Computed values

crystal; symmetry; system; functional; result
cubic boron phosphide; -; Ni in an interstitial position (Ni_i); DD-RSH-CAM; "distance from the Ni atom to its nearest neighbour, B (charge +1) 2.05 Å; distance from the Ni atom to its nearest neighbour, B (charge 0) 2.01 Å"
cubic BAs; F-43m; interstitial Ni; DD-RSH-CAM; distance from the Ni atom to its nearest neighbour, B (charge +1) 2.12 Å